Simulation summary

Formula	Symmetry	Case	Method	Remark	Result
K4ZnF6	R-3c	-	r2SCAN	-	formation energy -2.88 eV/atom
Cu2Ga2TeS3	C2	-	r2SCAN+rVV10	-	calculated least direct gap 1.00 eV
Cu6ZnFe2Sn3S12(110) slab	I-4	-	r2SCAN	may be polar	surface energy 0.49 J/m2
InZr2Se4	P2/m	-	r2SCAN+rVV10	-	volume 27.9 Å³/atom
ZnBe2Te3	Cc	-	r2SCAN	-	volume 24.5 Å³/atom
SrCaF4(041) slab	Cmc2_1	-	r2SCAN+rVV10	-	surface energy 0.47 J/m2
MgTi4N2(001) slab	Cmcm	-	r2SCAN	-	surface energy 1.50 J/m2
barite (BaSO4)	-	-	HSE06	-	calculated least direct gap 8.17 eV
Bi3Mo2AsO12	P1	-	AMSET without the carriers' screening of phonons (r2SCAN's bands fitted to HSE06's, with spin-orbit coupling)	-	mobility of electrons at 900 K by AMSET 1 cm²/(V s); peak power factor with electrons at 900 K by AMSET 1.7 μW/(cm K²); Seebeck coefficient with 10¹⁹ electrons per cm³ at 900 K by AMSET -529 μV/K; peak figure of merit with electrons at 900 K for an assumed lattice 0.14; mobility of electrons at 900 K by AMSET along the second-best axis 0.0 cm²/(V s); rate at which polar phonons scatter electrons in the pure crystal at 900 K 1265.5 per ps
chalcopyrite CuAlTe2	-	temperature: 900, carriers: electrons, doping: 19	AMSET, without screening, in r2SCAN with spin-orbit coupling	-	Seebeck coefficient with 10¹⁹ electrons per cm³ at 900 K by AMSET -496 μV/K
Ge5Te6	R-3m	-	r2SCAN	-	net magnetic moment 0.00 μB/atom
CdIn4P4Se	I-4	-	r2SCAN+rVV10	-	net magnetic moment 0.00 μB/atom